r2SCAN ΔSCF on r2SCAN+rVV10 geometries predicts that an F atom (bonded to C; one of 3 alike) of intact adsorbed CF3COOH on bare Cu(111) (coverage 1.14 per nm²) (remark: its lab check passed, but had no case like this; the hole is probably overscreened in this small cell; a charge-transfer final state, so the main line may lie higher) has a F 1s core-electron binding energy (CEBE) from EF on a scale anchored to one measured line of 688.41 eV.
r2SCAN+rVV10//rev-vdW-DF2 gives the reaction Ti(N(CH3)2)4(g) + 1/2 [AlI3]2(g) + 3/2 H2(g) → TiAl(s) + 2 HN(CH3)2(g) + 2 CH3NCH2(g) + 3 HI(g) (remark: this method missed its lab check, putting depositions too far uphill) an E_elec(products) − E_elec(reactants) of 7.02 eV, a ΔG_rxn (200 °C, each gas at 1 bar) of 3.93 eV, a ΔG_rxn (300 °C, each gas at 1 bar) of 3.34 eV and a ΔG_rxn (400 °C, each gas at 1 bar) of 2.75 eV.